Computed values

We ran DFT-LDA on the (010) surface plane of Li3AlGa2O6 (space group Cm) (film 13.8 angstroms in thickness) (remark: doubtful: it includes the strain energy of another functional's geometry) and found that its specific surface energy is 1.1 J m⁻².
When the (10-10) surface of CaIn2Bi2 (space group P63/mmc) (8.0 Å film) is calculated with r2SCAN+D3(BJ), the specific surface energy is 0.8 J m⁻².
We ran r²SCAN on the (001) surface plane of lanthanum scandate (space group P21/m) (film 19.2 angstroms in thickness) and found that its specific surface energy is 0.7 J m⁻².
We ran HSE on the (10-10) surface plane of Mg3Y3CuSi2 (space group P-62m) (film 12.4 angstroms in thickness) (remark: doubtful: it includes the strain energy of another functional's geometry) and found that its specific surface energy is 1.4 J m⁻².
When the (100) surface plane of ZrTaN3 (space group Pnma) (film 11.4 angstroms in thickness) is calculated with GGA-PBEsol, the specific surface energy is 1.3 J m⁻².
When the (100) surface of Cs2AgBiCl6 (space group I4/m) (7.5 Å film) is calculated with HSE (remark: doubtful: it includes the strain energy of another functional's geometry), the specific surface energy is 0.2 J m⁻².
When the (110) surface plane of ordered HgSe0.5Te0.5 (space group I-42d) (film 9.0 angstroms in thickness) is calculated with MACE-MPA-0 (machine-learned potential), the specific surface energy is 0.1 J m⁻².
When the (100) surface plane of KHBr2 (space group I4/mcm) (film 10.9 angstroms in thickness) is calculated with PET-MAD-S 1.6 (machine-learned potential), the specific surface energy is 0.1 J m⁻².
We ran PET-OMat-S (machine-learned potential) on the (010) surface plane of Ti2ZnGe3 (space group Amm2) (film 5.5 angstroms in thickness) (remark: doubtful: the cells may differ in a second way, such as a distortion that only some of them made, so their differences needn't come from the stated change) and found that its specific surface energy is 1.6 J m⁻².
We ran PET-MAD-S 1.6 (machine-learned potential) on the (001) surface plane of SrZn (space group Pnma) (film 15.5 angstroms in thickness) and found that its specific surface energy is 0.6 J m⁻².
We ran HSE on the (110) surface plane of Ta2W2VC5 (space group I4/mmm) (film 4.4 angstroms in thickness) (remark: doubtful: it includes the strain energy of another functional's geometry) and found that its specific surface energy is 1.5 J m⁻².
We ran vdW-DF3-opt2 on the (100) surface plane of CaScSe2 (space group P4/nmm) (film 6.0 angstroms in thickness) (remark: doubtful: it includes the strain energy of another functional's geometry) and found that its specific surface energy is 1.0 J m⁻².
When the (11-20) surface of Ti2InN (space group R3m) (6.1 Å film) is calculated with GGA-PBEsol, the specific surface energy is 2.0 J m⁻².
When the (100) surface plane of La2Cu2O5 (space group Pbam) (film 5.4 angstroms in thickness) is calculated with SevenNet-l3i5 (machine-learned potential), the specific surface energy is 1.2 J m⁻².
When the (100) surface plane of YZrGe (space group I4/mmm) (film 8.2 angstroms in thickness) is calculated with GGA-PBEsol, the specific surface energy is 1.6 J m⁻².
When the (10-10) surface plane of CaCu2Si (space group P63/mmc) (film 7.0 angstroms in thickness) is calculated with HSE (remark: doubtful: it includes the strain energy of another functional's geometry), the specific surface energy is 1.2 J m⁻².
We ran r2SCAN+SOC on the (11-20) surface plane of hafnium indium carbide (space group R3m) (film 8.2 angstroms in thickness) (remark: doubtful: it includes the strain energy of another functional's geometry) and found that its specific surface energy is 2.3 J m⁻².
We ran r2SCAN+SOC on the (11-20) surface plane of HgGa4Sb4Te (space group R3m) (film 6.5 angstroms in thickness) (remark: doubtful: it includes the strain energy of another functional's geometry) and found that its specific surface energy is 0.5 J m⁻².
We ran HSE on the (100) surface plane of chromium monoboride (space group Cmcm) (film 5.8 angstroms in thickness) (remark: doubtful: it includes the strain energy of another functional's geometry) and found that its specific surface energy is 4.5 J m⁻².
When the (010) surface plane of Ta5Co (space group Cmmm) (film 6.6 angstroms in thickness) is calculated with r2SCAN+rVV10, the specific surface energy is 3.1 J m⁻².
When the (110) surface plane of Ti2Nb3N5 (space group I4/mmm) (film 8.6 angstroms in thickness) is calculated with BEEF-vdW (remark: doubtful: it includes the strain energy of another functional's geometry), the specific surface energy is 1.2 J m⁻².
We ran vdW-DF-cx on the (100) surface of ZrIrP (space group Pnma) (16.2 Å film) (remark: doubtful: it includes the strain energy of another functional's geometry) and found that its specific surface energy is 2.9 J m⁻².
When the (10-10) surface plane of MnAl6Si2 (space group P-62m) (film 5.9 angstroms in thickness) is calculated with BEEF-vdW (remark: doubtful: it includes the strain energy of another functional's geometry), the specific surface energy is 1.0 J m⁻².
We ran r²SCAN on the (11-20) surface plane of SrNiAl2 (space group R3m) (film 10.5 angstroms in thickness) and found that its specific surface energy is 1.0 J m⁻².
We ran MACE-MPA-0 (machine-learned potential) on the (110) surface plane of NbRh5In4 (space group P4/mmm) (film 8.6 angstroms in thickness) and found that its specific surface energy is 1.2 J m⁻².
We ran GAM on the (100) surface of Ni4ZnAl (space group C2/m) (7.6 Å film) (remark: doubtful: it includes the strain energy of another functional's geometry) and found that its specific surface energy is 2.1 J m⁻².
We ran r²SCAN on the (001) surface plane of Ba2TaN3 (space group C2/c) (film 6.6 angstroms in thickness) and found that its specific surface energy is 0.7 J m⁻².
We ran GGA-PBEsol on the (100) surface plane of Pt4Pd3Sb (space group I4/mmm) (film 6.0 angstroms in thickness) and found that its specific surface energy is 1.8 J m⁻².
We ran PET-OMat-S (machine-learned potential) on the (001) surface of HfNb2Ge (space group Cmcm) (4.1 Å film) and found that its specific surface energy is 2.0 J m⁻².
We ran r2SCAN+SOC on the (100) surface plane of LaBi3 (space group I4/mmm) (film 11.8 angstroms in thickness) (remark: doubtful: it includes the strain energy of another functional's geometry) and found that its specific surface energy is 0.5 J m⁻².
When the (110) surface plane of Rh5Pt3 (space group P4/mmm) (film 9.6 angstroms in thickness) is calculated with PET-OMAD-S (machine-learned potential), the specific surface energy is 2.5 J m⁻².
When the (10-11) surface plane of Ta2Nb5 (space group R-3m) (film 7.9 angstroms in thickness) is calculated with GGA-PBEsol, the specific surface energy is 2.7 J m⁻².